DFT results

According to r2SCAN+rVV10, one HF molecule in glassy SiO$_2$ (at one cell's limiting aperture, a ring window of 7 Si and 7 O atoms, centered 2.22 Å from the closest atom of the undeformed glass, nearest contact H–O 1.51 Å) (remark: a learned potential made the glass; one of the path's saddles is unconfirmed, so the barrier may be too low) has a length of the hop over the barrier of 3.8 Å, a largest net move of an atom of the glass in the hop over the barrier of 0.2 Å, a barrier of that single hop from its shallower side (at coarser settings) of 0.33 eV and a barrier of that single hop from its deeper side (at coarser settings) of 0.54 eV.

At the LAK on r2SCAN geometries level, an O atom (bonded to 1 Ga and 3 Zn at 1.83 to 2.24 Å) in InGaZnO$_4$ (amorphous, quench rate = 270 K/ps) (defect-free, melt-quenched sample 3) (remark: such values missed their lab check; a learned potential made the glass) shows a quadrupole coupling C_Q of ¹⁷O of -3.01 MHz.